With HSE12, we obtain for the (100) surface of Sr2Ca2Bi2S [I4/mmm] (10.3 Å film) an electron affinity (EA) of 2.30 eV. Calculations on the (100) ordered Cs0.2Rb0.8Br surface [Immm] (9.8 Å film) with r2SCAN yield an electron affinity (EA) of 1.19 eV. Calculations on the (100) LiNaSeO4 surface [I-4] (13.2 Å film) with PBEsol yield an electron affinity (EA) of 3.78 eV. With MS0, we obtain for a (100) surface slab of silver aluminium oxide (about 11 Å thick) an electron affinity (EA) of 4.62 eV. With r2SCAN, we obtain for the (11-20) face of indium chromium oxide InCrO2 [R-3m] (9.0 Å film) an electron affinity (EA) of 3.83 eV. With BEEF-vdW, we obtain for the (110) face of indium manganese iodide InMnI3 [C2/m] (8.5 Å film) (remark: not the ground state) an electron affinity (EA) of 4.65 eV. With HSE06, we obtain for the (101) face of BaMg2Bi2 intermetallic [I4/mmm] (4.4 Å film) an electron affinity (EA) of 2.97 eV. Calculations on the (11-20) face of tantalum vanadium oxide Ta2VO6 [P-31m] (10.3 Å film) with HSE12s yield an electron affinity (EA) of 3.93 eV. With HSE06, we obtain for the (010) surface of Pb5SnS6 [C2/m] (12.5 Å film) an electron affinity (EA) of 3.00 eV. Calculations on the (10-10) face of barium titanium vanadium oxide BaTiV2O8 [P-3m1] (14.3 Å film) with HSE06 yield an electron affinity (EA) of 4.84 eV. Calculations on the (101) ordered PbSe0.5Te0.5 surface [I41/amd] (11.2 Å film) with HSE06 yield an electron affinity (EA) of 3.49 eV. Calculations on the (11-20) lithium borocarbide surface [P63/mmc] (8.2 Å film) with vdW-DF-cx yield an electron affinity (EA) of 3.39 eV. In the lab, V2O5 (Pmmn) shows an electron affinity of 6.46 eV. With LDA, we obtain for the (100) surface of alpha-V2O5 [Pmmn] (8.8 Å film) an electron affinity (EA) of 6.07 eV. With WC, we obtain for the (110) gallium orthotantalate surface [C2/m] (10.8 Å film) an electron affinity (EA) of 3.29 eV. Calculations on the (11-20) face of uranium lanthanum oxide ULa2O6 [P-3m1] (3.9 Å film) with BLYP yield an electron affinity (EA) of 3.26 eV. Calculations on the (110) surface of CdSn3Se4 [P4/mmm] (11.8 Å film) with r2SCAN yield an electron affinity (EA) of 3.92 eV. As measured, Ga2O3 (C2/m) has an electron affinity of 4 eV (approximate). With PBEsol, we obtain for the (0001) alpha-gallium sesquioxide surface [R-3c] (6.7 Å film) an electron affinity (EA) of 4.09 eV. Calculations on the (001) surface of beta-PbO2 [P42/mnm] (5.1 Å film) with optPBE-vdW yield an electron affinity (EA) of 6.27 eV. With HSEsol, we obtain for a (110) surface slab of LaCN2F (about 13 Å thick (on the ordered crystal's own axes), with H for the outermost F) an electron affinity (EA) of 2.10 eV. With PBEsol, we obtain for the (010) ordered GeS0.5Te0.5 surface [P21/m] (4.0 Å film) an electron affinity (EA) of 4.15 eV. Calculations on the (001) scheelite lutetium(III) phosphate surface (11.0 Å film) with r2SCAN+rVV10 yield an electron affinity (EA) of 1.93 eV. Calculations on a (010) surface slab of strontium metatantalate (about 8 Å thick (on the ordered crystal's own axes), with Sb for the outermost Ta) with r2SCAN yield an electron affinity (EA) of 3.67 eV. Calculations on the (100) face of rubidium silver oxide RbAgO2 [Cmcm] (7.0 Å film) with PBEsol yield an electron affinity (EA) of 3.52 eV. Calculations on the (010) ordered AgCl0.5Br0.5 surface [Fmm2] (11.8 Å film) with r2SCAN yield an electron affinity (EA) of 4.26 eV. Calculations on the (110) Cs3BP2 surface [C2/c] (6.6 Å film) with PBEsol yield an electron affinity (EA) of 1.21 eV. With r2SCAN, we obtain for a (11-20) surface slab of strontium mercury oxide SrHgO2 (about 12 Å thick) an electron affinity (EA) of 2.12 eV. With PBEsol, we obtain for the (100) face of calcium manganese fluoride CaMnF6 [C2/m] (11.7 Å film) an electron affinity (EA) of 6.04 eV. Calculations on a two-dimensional crystal of calcium thorium iodide CaThI6 [C2/m] (2 layers) with rVV10 yield an electron affinity (EA) of 3.83 eV. Calculations on the (100) surface of YAgS2 [P2/m] (13.0 Å film) with LDA yield an electron affinity (EA) of 3.41 eV. Calculations on the (100) ZnCd2SeTe2 surface [I-4m2] (4.4 Å film) with optB88-vdW yield an electron affinity (EA) of 3.71 eV. With PBEsol, we obtain for the (11-20) surface of Rb2HfF6 [P-3m1] (9.1 Å film) an electron affinity (EA) of 2.02 eV. With HSE12, we obtain for the (11-20) surface of Na2Li2CaBi2 [R-3m] (4.9 Å film) an electron affinity (EA) of 2.54 eV.